Computed values

When a neutral niobium-on-tungsten antisite (Nb_{W}) in Nb₂WCrC₂ (P4mm) (24-atom host supercell) is calculated with HISS+SOC, the electronic density of states near the Fermi level (within about 0.4 eV) is 0.362 states/eV per atom.

We ran PBEsol+U on H₂MnOCl₂(100) surface (Pnma) (slab thickness = 13.3 Å) and found that its highest spin moment of any atom is 4.705 μ_B.

We ran LDA on a 2D sheet of GeSeTe (Pmm2) (5L) and found that its computed energy gap is 0.00 eV.

We ran RS-DDH on ordered ZnS₀.₃₇₅Se₀.₅Te₀.₁₂₅ (Pm) and found that its computed largest Eg near the Fermi energy is 2.002 eV and its computed HOMO-LUMO energy gap ΔEHL is 2.002 eV.

When V8Ir (I4/mmm) is calculated with r2SCAN, the a-axis lattice constant is 8.952 Å, the unit-cell parameter c is 2.972 Å, the ρ_calc is 8.363 g cm⁻³, the average distance from each atom to its closest neighbor is 2.558 Å and the minimum distance between any two atoms is 2.533 Å.

We ran GAM on a neutral strontium monovacancy (V_{Sr}) in SrCeN₂ (R3̄m) (28-atom host supercell) and found that its M_tot per cell is 1.999 μ_B and its highest spin moment of any atom is 0.155 μ_B.

When C substituting for P (9-fold site) in MgCo6P4 (P-6m2) (1 in 12) is calculated with r2SCAN, the electronic density of states near the Fermi level (within about 0.4 eV) is 0.537 states/eV per atom.

When phosphorus substituting for oxygen (P_{O}) (next to 1 Bi) in KBa₂BiO₅ (Immm) (1/20 substitution) is calculated with vdW-DF-C09 (remark: doubtful), the computed largest Eg near the Fermi energy is 0.530 eV.

When the (100) surface of In3GaAlSb5 (Imm2) (4.5 Å film) is calculated with r2SCAN, the ionisation energy is 5.02 eV.

When CuIrS₂(110) surface (P2₁/m) (slab thickness = 12.2 Å) is calculated with HSE12, the computed Eg (direct) is 2.147 eV.

When 1T-TaSe₂ is calculated with vdW-DF-cx, the electronic density of states near the Fermi level (within about 0.4 eV) is 0.503 states/eV per atom.

We ran HSE06 on molybdenum substituting for vanadium (Mo_{V}) (13-fold site) in V₂P (Pnma) (1/16 substitution) and found that its electronic density of states near the Fermi level (within about 0.4 eV) is 0.545 states/eV per atom.

We ran r²SCAN+rVV10 on neutral nitrogen in an interstitial position (Nᵢ) in Mn₅Fe₃ (Cmmm) (32-atom host supercell) (remark: doubtful: the result may owe much to the strain of another method's geometry) and found that its electronic density of states near the Fermi level (within about 0.4 eV) is 0.953 states/eV per atom, its DOS spin polarization near EF is -10.36 %, its M_tot per cell is 97.13 μ_B and its highest spin moment of any atom is 3.380 μ_B.

When CrFe4Ir4 (I4/mmm) is calculated with r2SCAN (remark: doubtful), the a-axis lattice constant is 8.029 Å, the unit-cell parameter c is 3.729 Å, the mean bond length at the Fe site for 12-fold coordination is 2.672 Å and the mean bond length at the Cr site for 12-fold coordination is 2.647 Å.

When double perovskite Ba₂YOsO₆(110) surface (slab thickness = 8.8 Å) is calculated with r2SCAN (remark: not the ground state), the average distance from each atom to its closest neighbor is 2.137 Å, the z_max − z_min of the slab's atomic positions is 8.396 Å and the minimum distance between any two atoms is 1.832 Å.

When Pd4Cu5 (Immm) is calculated with r2SCAN, the electronic density of states near the Fermi level (within about 0.2 eV) is 0.447 states/eV per atom.

We ran DD-r²SCANH+SOC on a neutral selenium monovacancy (V_{Se}) in CsAuCdSe₂ (C2/m) (30-atom host supercell) and found that its computed largest Eg near the Fermi energy is 3.160 eV and its computed HOMO-LUMO energy gap ΔEHL is 3.160 eV.

When Hf₂Mo₃Si₄(010) surface (P2₁/c) (slab thickness = 13.4 Å) is calculated with r2SCAN, the surface formation energy is 2.36 J/m2.

We ran PBEsol+DMFT on Be substituting for Pt in L10 CoPt (P4/mmm) (1 in 16) and found that its maximum PM-phase persistent d-shell moment is 1.398 μ_B and its instantaneous d-shell moment (maximum over sites) is 1.845 μ_B.

When Zr₂V₃IrGa₂ (Imm2) is calculated with HSE06, the electronic density of states near the Fermi level (within about 0.4 eV) is 0.523 states/eV per atom, the DOS spin polarization near EF is -4.87 % and the highest spin moment of any atom is 2.290 μ_B.

When Cd substituting for Ag in AgCN4H4 (P-1) (1 in 4) is calculated with PBEsol, the M_tot per cell is 1 μ_B and the highest spin moment of any atom is 0.483 μ_B.

When a neutral scandium monovacancy (V_{Sc}) in Y₂ScCu₃ (P4/mmm) (24-atom supercell, referenced to the pure elements) is calculated with PBEsol, the energy of formation is 2.69 eV.

When the (001) surface of VW (Imma) (13.0 Å film) is calculated with PBEsol, the surface formation energy is 3.23 J/m2.

When a (001) film of IrPt (about 8 Å thick, with Co for the outermost Ir) is calculated with HISS (remark: doubtful), the work function Φ is 4.68 eV.

When La₂AgCu (P4/mmm) is calculated with mBEEF, the computed energy gap is 0.00 eV.

We ran HISS on a (110) thin film of Mn₄FePtNi₄ (thickness t ≈ 9 Å (ordered-cell indices), Co substitution at the outermost Mn sites) and found that its computed energy gap is 0.00 eV.

When Pt substituting for Co (12-fold site) in YCo9Si2 (I41/amd) (1 in 18) is calculated with PBEsol, the a-axis lattice constant is 9.599 Å, the unit-cell parameter c is 6.201 Å, the average distance from the impurity site to the 12 nearest atoms is 2.613 Å and the relative variation of the volume per atom is 1.842 %.

When a neutral magnesium monovacancy (V_{Mg}) in SrMg₂Sn₄ (P1̄) (28-atom supercell, referenced to the pure elements) is calculated with r2SCAN, the energy of formation is 0.48 eV.

When RhNi₃(111) surface (Pm3̄m) (slab thickness = 4.1 Å) is calculated with HSE06, the total magnetic moment per atom is 1.11 μB per atom.

We ran MACE-MPA-0 (machine-learned potential) on TaNb7 (I4/mmm) and found that its mean atomic volume is 18.3 Å3/atom.

When a 2D sheet of InSbS (Cm) (thickness 1 layer) is calculated with r2SCAN (remark: doubtful: it includes the strain energy of another functional's geometry), the heat of formation is -0.34 eV/atom.

We ran N12-SX on Ga₅AlN₆ (Pm) and found that its computed largest Eg near the Fermi energy is 3.587 eV and its computed HOMO-LUMO energy gap ΔEHL is 3.587 eV.